We ran PBEsol on BaPdS2 (Cmcm) and found that its E_form is -1.29 eV/atom. When NaLi3Po4Se4S4 (C222) is calculated with HSE06 (remark: doubtful: it includes the strain energy of another functional's geometry), the E_form is -0.49 eV/atom. We ran LDA on TiSnS3Se (Pm) (remark: doubtful: it includes the strain energy of another functional's geometry) and found that its E_form is -0.88 eV/atom. We ran AM05 on cubic potassium rubidium cadmium fluoride (KRbCd2F6) (Fm-3m) and found that its E_form is -2.34 eV/atom. When orthorhombic Hg2Cd3Se2S3 (Imm2) is calculated with PET-MAD-S 1.6 (machine-learned potential), the E_form is -0.57 eV/atom. We ran vdW-DF-cx on monoclinic Sn3Cd4GeAs8 (C2) (remark: doubtful: it includes the strain energy of another functional's geometry) and found that its E_form is -0.05 eV/atom. When Hf2NiSi3 (Fmmm) is calculated with PBEsol, the E_form is -0.74 eV/atom. We ran PBEsol on monoclinic NbMg4SbAs6 (Cm) and found that its E_form is -0.18 eV/atom. We ran MACE-MPA-0 (machine-learned potential) on Sn2SbAsSTe4 (C2/m) (remark: doubtful: it includes the strain energy of another functional's geometry) and found that its E_form is -0.20 eV/atom. When W5RuPt4 (P4/mmm) is calculated with PET-OMAD-S (machine-learned potential), the E_form is -0.17 eV/atom. When tetragonal LaCuZnGa2 intermetallic (I-4m2) is calculated with HSE06 (remark: doubtful: it includes the strain energy of another functional's geometry), the E_form is -0.54 eV/atom. We ran LDA on tetragonal yttrium hafnium antimonide (YHfSb) (P4/nmm) and found that its E_form is -0.81 eV/atom. When monoclinic Ag4Au5Cu intermetallic (P2/m) is calculated with HSE06, the E_form is -0.06 eV/atom. We ran SevenNet-0 (machine-learned potential) on monoclinic SnTi2ZrZn2O10 (Cm) and found that its E_form is -2.41 eV/atom. When MnPtCo2Ni4B8 (Cm) is calculated with PBEsol, the E_form is -0.33 eV/atom. When tetragonal Ru2Co8In5Ga intermetallic (I4/mmm) is calculated with r2SCAN (remark: doubtful: it includes the strain energy of another functional's geometry), the E_form is 0.14 eV/atom. When cubic V3CrPt12 intermetallic (Im-3m) is calculated with SCAN+rVV10 (remark: doubtful: it includes the strain energy of another functional's geometry), the E_form is -0.59 eV/atom. We ran PET-OMat-S (machine-learned potential) on rhombohedral CaPd4In2Sn intermetallic (R-3m) and found that its E_form is -0.58 eV/atom. We ran r2SCAN+D4 on rhombohedral copper silver aluminum oxide (CuAg3Al4O8) (R-3m) and found that its E_form is -2.23 eV/atom. When Sr8Ca (I4/mmm) is calculated with r2SCAN+rVV10, the E_form is 0.01 eV/atom. When Sn4Cd2Te3S3 (Amm2) is calculated with LDA, the E_form is -0.40 eV/atom. We ran PBEsol on triclinic Sn4Zn4AsP5Sb2 (P1) and found that its E_form is -0.11 eV/atom. We ran r2SCAN+D3(BJ) on tetragonal Mg5Se4Te (I-4m2) (remark: doubtful: it includes the strain energy of another functional's geometry) and found that its E_form is -1.36 eV/atom. When trigonal Pu2TaRh9 intermetallic (P-3m1) is calculated with PBEsol (remark: doubtful: a missing or small moment may come from starting with too little spin, or none), the E_form is -0.34 eV/atom. We ran r2SCAN+rVV10 on triclinic copper molybdenum tungsten oxide (Cu4MoW3O14) (P1) (remark: doubtful: it includes the strain energy of another functional's geometry) and found that its E_form is -1.75 eV/atom. When monoclinic PdSiSe3 (C2/m) is calculated with rev-vdW-DF2, the E_form is -0.36 eV/atom. When orthorhombic Ba3LaSr4Zn2 intermetallic (Amm2) is calculated with SevenNet-l3i5 (machine-learned potential), the E_form is -0.07 eV/atom. Measurements on MoO3 (MoO3 type, Pnma) find a formation enthalpy of -745.6 kJ/mol (298 K). When β′-molybdenum(VI) oxide (P2_1/c) is calculated with MS1 (remark: doubtful: it includes the strain energy of another functional's geometry), the E_form is -1.97 eV/atom. When SrTeF6 (C2/m) is calculated with r2SCAN, the E_form is -2.88 eV/atom. When trigonal magnesium scandium tin oxide (MgSc2SnO6) (P-3m1) is calculated with mBEEF (remark: doubtful: it includes the strain energy of another functional's geometry), the E_form is -2.82 eV/atom. When Ta2WTe6 (C2/m) is calculated with SG4 (remark: doubtful: it includes the strain energy of another functional's geometry), the E_form is -0.27 eV/atom. When triclinic Cd2KCsSbAs (P1) is calculated with HSE06, the E_form is -0.47 eV/atom.